crystal & symmetry & case & theory & remark & result \\
\hline
Nb$_{3}$MoC$_{2}$N$_{2}$ & Pmm2, no. 25 & - & DFT-HSE06 & doubtful: it includes the strain energy of another functional's geometry & formation energy per atom -0.66 eV per atom \\
ZnIn4N4S & R3m & -2% biaxial strain in the (0001) plane & r²SCAN+SOC & - & E$_{strain}$ 10.76 meV per atom; average in-plane stress (tensile positive) -5.407 GPa \\
Sb$_{4}$AlNAs$_{4}$ & I$\bar{4}$, no. 82 & +1% uniaxial strain along [110], other dimensions held & DFT-r2SCAN & - & softest optical mode frequency at q = 0 (negative if unstable) 58.15 1/cm \\
BaPtTe$_{6}$ & P$\bar{1}$, no. 2 & - & DFT-PBEsol & doubtful: this method may have relaxed the cell to another structure than the given one; without LO-TO splitting & highest Γ-point phonon frequency 180 1/cm \\
PtCl3I & C2/m & - & rVV10 & - & minimum distance from Cl to its nearest neighbors 2.372 Å; maximum first-shell Cl–neighbour separation r$_{max}$ 2.471 Å \\
ordered Cd$_{1.5}$Zn$_{0.5}$In & P4/mmm, no. 123 & - & DFT-HSE06 & - & V/N 22.6 Å3/atom \\
MgPbHg$_{2}$S$_{4}$ & I$\bar{4}$2m, no. 121 & - & GLLB-SC & - & reciprocal of the direction-averaged inverse hole effective mass 0.881 m₀ \\
antiperovskite Mg3NAs & Pm-3m & at 2.5 GPa & PBEsol0 & - & V/N 14.2 Å3/atom \\
BeZn$_{5}$S$_{6}$ & P3m1, no. 156 & - & DFT-PBEsol & - & CBM effective mass 0.20 m₀ \\
YAg$_{2}$Al & P6$_{3}$/mmc, no. 194 & on the lattice of YPd2Al & DFT-r2SCAN & - & mean distance to the closest neighbouring atom 2.700 Å; ⟨d$_{NN}$⟩ (Ag site, 11-fold coordination) 2.871 Å \\
ZnHfN$_{2}$ & R$\bar{3}$m, no. 166 & - & GAM & - & reciprocal of the direction-averaged inverse hole effective mass 0.633 m₀; elastic constant C$_{11}$ 390.1 GPa; elastic constant C$_{12}$ 110.1 GPa; elastic constant C$_{13}$ 72.94 GPa; elastic constant C$_{33}$ 290.1 GPa \\
Ca$_{2}$AgO$_{6}$I & R3, no. 146 & - & DFT (LDA) & - & calculated direct band gap 1.332 eV \\
ordered GaP$_{0.6}$As$_{0.2}$Sb$_{0.2}$ & R3m, no. 160 & - & DFT-r2SCAN & - & formation energy per atom -0.40 eV per atom \\
NaInSeTe & I2$_{1}$2$_{1}$2$_{1}$, no. 24 & - & DFT-PBEsol & - & bulk modulus K 20 GPa \\
PdCuSn$_{2}$ & Fm$\bar{3}$m, no. 225 & - & DFT (LDA) & - & formation energy per atom -0.08 eV per atom \\
Fe$_{3}$Se & Cmcm, no. 63 & - & DFT-PBEsol & - & calculated band-gap energy 0.00 eV \\
SrNiAgZn & R3m, no. 160 & - & DFT (LDA) & - & density of states N(E) averaged over approximately E$_{F}$ ± 0.2 eV 0.476 states/eV per atom; average electron speed at the Fermi level 5.359 10⁵ m/s \\
MgAu$_{2}$Sn & P4/mmm, no. 123 & - & rev-vdW-DF2 & - & density of states N(E) averaged over approximately E$_{F}$ ± 0.2 eV 0.334 states/eV per atom \\
MnFe$_{2}$Pt & R$\bar{3}$m, no. 166 & - & BEEF-vdW & not the ground state & calculated band-gap energy 0.00 eV \\
PbSTe & P63mc & on the lattice of SnSTe & rVV10 & - & softest optical mode frequency at q = 0 (negative if unstable) -40.39 1/cm \\
MoN$_{2}$F$_{4}$ & P$\bar{1}$, no. 2 & - & DFT (LDA) & doubtful: it includes the strain energy of another functional's geometry & formation energy per atom -1.72 eV per atom \\
Cu$_{2}$ZnPbO$_{4}$ & C2/m, no. 12 & - & DFT-PBEsol & without LO-TO splitting & highest Γ-point phonon frequency 636 1/cm \\
monoclinic InGaAl4P2Sb4 & Cm, no. 8 & - & HISS+SOC & - & calculated band-gap energy 1.53 eV \\
LaNi$_{2}$B$_{2}$ & C2/c, no. 15 & - & MACE-MPA-0 (machine-learned potential) & - & formation energy per atom -0.48 eV per atom \\